Computed values

H2O adsorbed on bare Nb(110), coverage 0.81 per nm², intact; RPBE (remark: at best metastable, as a reacted form is lower in r2SCAN+rVV10); closest bonding distance of adsorbate O to surface Nb 2.56 Å